Simulation summary

According to r²SCAN+rVV10, CsAlGeSe4 [I-4, tetragonal] has a min ω_opt(Γ) of 7 cm⁻¹, a top of the phonon spectrum at Γ with the LO–TO correction applied of 424 cm⁻¹ and a mean infrared-active phonon frequency of 8 cm⁻¹. According to r²SCAN+rVV10, orthorhombic Sr2Si has a min ω_opt(Γ) of 63 cm⁻¹ and a top of the phonon spectrum at Γ with the LO–TO correction applied of 257 cm⁻¹. At the r²SCAN+rVV10 level, Cs2BeSiS4 [C2] shows a min ω_opt(Γ) of 47 cm⁻¹ and a top of the phonon spectrum at Γ with the LO–TO correction applied of 605 cm⁻¹. At the r²SCAN+rVV10 level, LiScSe2 [Fd-3m, cubic] shows a min ω_opt(Γ) of 86 cm⁻¹ and a top of the phonon spectrum at Γ with the LO–TO correction applied of 335 cm⁻¹. At the r²SCAN+D4 level, Li2CN2 [I4/mmm, tetragonal] shows a min ω_opt(Γ) of 292 cm⁻¹ and a top of the phonon spectrum at Γ with the LO–TO correction applied of 2221 cm⁻¹. According to r²SCAN+rVV10, LiCaN [Pnma, orthorhombic] has a min ω_opt(Γ) of 131 cm⁻¹ and a top of the phonon spectrum at Γ with the LO–TO correction applied of 632 cm⁻¹. At the r²SCAN+rVV10 level, TiIrP [F-43m, cubic] shows a min ω_opt(Γ) of 258 cm⁻¹, a top of the phonon spectrum at Γ with the LO–TO correction applied of 321 cm⁻¹ and a mean infrared-active phonon frequency of 261 cm⁻¹. According to r²SCAN+rVV10, K2TiS3 [C2/c] has a min ω_opt(Γ) of 54 cm⁻¹ and a top of the phonon spectrum at Γ with the LO–TO correction applied of 501 cm⁻¹. At the r²SCAN+rVV10 level, Pb2SeI2 [R-3m, rhombohedral] shows a min ω_opt(Γ) of 39 cm⁻¹, a top of the phonon spectrum at Γ with the LO–TO correction applied of 150 cm⁻¹ and a mean infrared-active phonon frequency of 54 cm⁻¹. At the r²SCAN+rVV10 level, ferruccite (NaBF4) shows a min ω_opt(Γ) of 39 cm⁻¹ and a top of the phonon spectrum at Γ with the LO–TO correction applied of 1187 cm⁻¹.